Calculated properties

When conduction-band electrons in La1 Te2 (Pma2) is calculated with r2SCAN + SOC (remark: The undoped crystal's own electrons and holes change the coefficient by 10 μV/K or more up to 10²⁰ per cm³ at 300 K, up to 10²⁰ at 600 K and up to 10²¹ at 900 K, and the second set's often at heavier doping and lower temperature too. Those values, of which some even have their sign reversed, hang on the overlap, and on giving electrons and holes the same relaxation time. r2SCAN can close a real gap. HSE06 gives these bands no gap), the Seebeck coefficient at 900 K (doping 1e+20 per cm³) is 48 μV/K.

We ran HSE06 + SOC on p-type transport in La1 O6 Sb1 Ti1 (P312) (remark: The holes are so heavy that they may hop rather than move in bands, which the calculation assumes) and found that its Seebeck coefficient at 900 K (doping 1e+18 per cm³) is 900 μV/K, its Seebeck coefficient at 900 K (doping 1e+19 per cm³) is 702 μV/K, its Seebeck coefficient at 900 K (doping 1e+20 per cm³) is 504 μV/K and its Seebeck coefficient at 900 K (doping 1e+21 per cm³) is 306 μV/K.

We ran HSE06 + SOC on holes in Y2O2(CN2) (P63/mmc) and found that its Seebeck coefficient at 900 K (doping 1e+18 per cm³) is 830 μV/K, its Seebeck coefficient at 900 K (doping 1e+19 per cm³) is 632 μV/K, its Seebeck coefficient at 900 K (doping 1e+20 per cm³) is 434 μV/K and its Seebeck coefficient at 900 K (doping 1e+21 per cm³) is 236 μV/K.

We ran HSE06 + SOC on p-type transport in 6H-ZnS and found that its Seebeck coefficient at 900 K (doping 1e+18 per cm³) is 719 μV/K, its Seebeck coefficient at 900 K (doping 1e+19 per cm³) is 521 μV/K, its Seebeck coefficient at 900 K (doping 1e+20 per cm³) is 326 μV/K and its Seebeck coefficient at 900 K (doping 1e+21 per cm³) is 152 μV/K.

We ran r2SCAN + SOC on p-type transport in Ge1 Hf1 Te1 (P4/nmm) (remark: The undoped crystal's own electrons and holes change the coefficient by 10 μV/K or more up to 10²¹ per cm³ at 300 K, up to 10²¹ at 600 K and up to 10²¹ at 900 K, and the second set's often at heavier doping and lower temperature too. Those values, of which some even have their sign reversed, hang on the overlap, and on giving electrons and holes the same relaxation time. r2SCAN can close a real gap. HSE06 gives these bands no gap) and found that its Seebeck coefficient at 900 K (doping 1e+18 per cm³) is 4 μV/K, its Seebeck coefficient at 900 K (doping 1e+19 per cm³) is 4 μV/K, its Seebeck coefficient at 900 K (doping 1e+20 per cm³) is 4 μV/K and its Seebeck coefficient at 900 K (doping 1e+21 per cm³) is 8 μV/K.

When p-type transport in Ba3 N2 Sb2 Sr3 (P63/mmc) is calculated with HSE06 + SOC, the Seebeck coefficient at 900 K (doping 1e+21 per cm³) is 76 μV/K.

When conduction-band electrons in Ni1 Se7 Ta2 (C2/m) is calculated with r2SCAN + SOC (remark: The undoped crystal's own electrons and holes change the coefficient by 10 μV/K or more up to 10²⁰ per cm³ at 300 K, up to 10²⁰ at 600 K and up to 10²¹ at 900 K, and the second set's often at heavier doping and lower temperature too. Those values, of which some even have their sign reversed, hang on the overlap, and on giving electrons and holes the same relaxation time. r2SCAN can close a real gap. HSE06 gives these bands no gap), the Seebeck coefficient at 900 K (doping 1e+18 per cm³) is 6 μV/K, the Seebeck coefficient at 900 K (doping 1e+19 per cm³) is 5 μV/K and the Seebeck coefficient at 900 K (doping 1e+20 per cm³) is 0 μV/K.